DFT results

Within r²SCAN with spin–orbit coupling, rhombohedral K5AuSb2 (R-3m) is found to have a r2SCAN gap with the coupling of 1.22 eV.